Calculated properties

Mn7Ni17Sn8 (space group Fm-3m) by DFT (r2SCAN) → maximum atomic magnetic moment μ_max 3.84 Bohr magnetons, magnetisation μ0M 0.86 T, magnitude of the spin polarisation P at the Fermi energy 37 %, energy of the lowest non-ferromagnetic order relative to the ferromagnetic state 26 meV per magnetic atom